r2SCAN predicts that SrAg2O2 (I41/amd) has an Ag 4d orbital occupancy per atom of 9.7, an Ag 4d-band center vs. VBM (occupied states) of -3.47 eV, an O 2p orbital occupancy per atom of 5.2 and an O 2p-band center vs. VBM (occupied states) of -2.76 eV.

r2SCAN gives monoclinic F8Pb2Tc (No. 12) an electron effective mass along b of 7.6 m₀.

r2SCAN predicts that LaMoB3 (P21/m) has a main component Vzz of the EFG tensor at La of -30.3 ×10²¹ V/m², an EFG asymmetry (La) of 0.23, a magnitude of the La quadrupole coupling constant of 151 MHz, a highest-frequency La NQR line of 32.2 MHz, a main component Vzz of the EFG tensor at Mo of -3.07 ×10²¹ V/m² and an EFG asymmetry (Mo) of 0.28.

r²SCAN+U gives rhombohedral Ba7Fe5Ge2O20 (No. 166) an average Ba Bader charge of 1.61 e, an average Fe Bader charge of 1.91 e, an average Ge Bader charge of 2.38 e and an average O Bader charge of -1.28 e.

r2SCAN gives monoclinic As2GeSe3Y6 (No. 12) an ε″ (interband, 0.5 eV) of 1.9, an ε″ (interband, 0.75 eV) of 0.58, an ε″ (interband, 1 eV) of 0.64, an ε″ (interband, 1.25 eV) of 1.6, an ε″ (interband, 1.5 eV) of 2.4 and an ε″ (interband, 2 eV) of 5.8.

r2SCAN predicts that tetragonal Au5Sc4Zn (No. 123) has a volume-normalized absorption cross section of a small nanosphere in water (400–700 nm) of 24 μm²/μm³ and a volume-normalized absorption cross section of a small nanosphere in water (700–1350 nm) of 7.6 μm²/μm³.

r2SCAN predicts that LuAg2ScO4 (P-3m1) has a splitting of the top two valence bands of 0.00 eV.

r2SCAN gives RbAuF4 (I4/mcm) a conduction-band effective mass of 5.50 m₀.

r²SCAN+U predicts that orthorhombic AmNpO3 (No. 62) has a cell volume per atom of 16 Å^3/atom.

r²SCAN+rVV10 predicts that orthorhombic BaCrCuTe3 (No. 63) has a Te 5s orbital occupancy per atom of 1.8, an EF-referenced center of mass of the occupied Te 5s partial DOS of -11.20 eV, a Te 5p orbital occupancy per atom of 4.9 and an EF-referenced center of mass of the occupied Te 5p partial DOS of -2.82 eV.

r2SCAN gives Ti10AuSb5 (I422) a CIELAB lightness L* of 71, a CIE 1976 a* coordinate of 5, a CIELAB yellow-blue coordinate b* of 2 and a C* of 6.

r2SCAN predicts that monoclinic AsCoSb (No. 14) has an average Bader volume per Co atom of 12.0 Å3, an average Bader volume per Sb atom of 21.7 Å3 and an average Bader volume per As atom of 18.9 Å3.

HSE06 predicts that triclinic K2B12F12·4H2O (No. 2) has a calculated minimum direct band gap of 4.05 eV and a calculated E_gap with SO coupling of 4.05 eV.

r²SCAN shifted to the HSE06 gap predicts that Na2AgPtO4 (P2/m) has a long-wavelength limit of the optical refractive index n∞ of 2.52, a clamped-ion dielectric permittivity ε(∞) of 6.34, a real part of the complex refractive index at 589 nm of 1.88, a double refraction at long wavelengths of 0.668, a Δn at 589 nm of 0.433 and a direct optical absorption onset E_onset at 1 μm⁻¹ of 1.86 eV.

HSE06 predicts that triclinic Cl5HgNp (No. 2) has a calculated band gap Eg of 2.7 eV.

r²SCAN+rVV10 gives monoclinic CuO4P (No. 9) a formation energy from the elements of -1.6 eV atom⁻¹.

r2SCAN predicts that tetragonal CaMn2Si2 (No. 139) has a cell volume per atom of 18 Å^3/atom.

r2SCAN predicts that tetragonal AgPd2Y (No. 123) has a Re εr at 633 nm wavelength of 0.50 and a dielectric loss factor ε″ at 633 nm wavelength of 23.

r2SCAN gives hexagonal Ag3Ca3P2Si (No. 189) a nearest-neighbour bond length d(Ag–Si) of 2.69 Å, a nearest-neighbour bond length d(Ag–P) of 2.75 Å and a nearest-neighbour bond length d(Ca–P) of 2.95 Å.

r²SCAN+U gives Ba2CuCr2F14 (C2/c) a calculated minimum direct band gap of 0.43 eV.

r2SCAN predicts that Rb3NaCd2F9 (P-3m1) has a magnetic moment on the cadmium atom of 0.12 μ_B.

r2SCAN predicts that tetragonal CaRhSb2 (No. 129) has a d ln μ/d ln V of the magnetic moment μ of 5.58 and a bulk modulus of elasticity of 51.1 GPa.

r²SCAN+rVV10 predicts that trigonal GeSe3Sn (No. 162) has a main component Vzz of the EFG tensor at Sn of 0.04 ×10²¹ V/m², a main component Vzz of the EFG tensor at Ge of -5.27 ×10²¹ V/m², an EFG asymmetry (Ge) of 0.00, a magnitude of the Ge quadrupole coupling constant of 25.0 MHz, a highest-frequency Ge NQR line of 4.16 MHz and a main component Vzz of the EFG tensor at Se of 22.6 ×10²¹ V/m².

r²SCAN+rVV10 shifted to the HSE06 gap gives tetragonal BrOSm (No. 129) an ordinary index no at 589 nm (E ⊥ c) of 2.10 and a nc(589 nm) of 2.02.

r²SCAN shifted to the HSE06 gap gives Mg(BH4)2 (P42nm) a long-wavelength limit of the optical refractive index n∞ of 1.61, a clamped-ion dielectric permittivity ε(∞) of 2.59, a real part of the complex refractive index at 589 nm of 1.63, a double refraction at long wavelengths of 0.011, a Δn at 589 nm of 0.012 and an Abbe number of 47.

r²SCAN+rVV10 predicts that monoclinic C7H10N6O8 (No. 15) has a formation energy from the elements of -0.7 eV atom⁻¹.

r²SCAN+rVV10 gives tetragonal Cl6Pb2Tl (No. 136) a Cl 3p orbital occupancy per atom of 5.4 and an EF-referenced center of mass of the occupied Cl 3p partial DOS of -2.76 eV.

r2SCAN predicts that Sb-121 Moessbauer spectrometry of monoclinic Pd2SbTe2 (No. 12) has an isomer shift at Sb nuclei (InSb standard) of -1.09 mm/s, a quadrupolar coupling constant at the Sb nucleus of 9.49 mm/s, a main component Vzz of the EFG tensor at Sb of -21.7 ×10²¹ V/m² and an EFG asymmetry (Sb) of 0.76.

r2SCAN predicts that monoclinic Nb2SSe2 (No. 11) has a 4d-projected local density of states at the Fermi level per eV per niobium atom of 0.70, a 4p-projected local density of states at the Fermi level per eV per selenium atom of 0.16 and a 3p-projected local density of states at the Fermi level per eV per sulfur atom of 0.072.

r2SCAN gives tetragonal Al3Au4La2Si (No. 115) a La 5d orbital occupancy per atom of 2.3, an EF-referenced center of mass of the occupied La 5d partial DOS of -2.37 eV, a La 4f orbital occupancy per atom of 0.2, an EF-referenced center of mass of the occupied La 4f partial DOS of -2.00 eV, an Au 5d orbital occupancy per atom of 9.5 and an EF-referenced center of mass of the occupied Au 5d partial DOS of -5.50 eV.

r2SCAN predicts that monoclinic Ag4MgY (No. 12) has a volume-normalized absorption cross section of a small nanosphere in water (400–700 nm) of 24 μm²/μm³ and a volume-normalized absorption cross section of a small nanosphere in water (700–1350 nm) of 5.8 μm²/μm³.

r2SCAN predicts that rhombohedral F30SSr7Y6 (No. 148) has a cell volume per atom of 13 Å^3/atom.